crystal	symmetry	functional	V/N [Å^3/atom]
Sn8Si4TeSe5S10	#1	r2SCAN+rVV10	26.2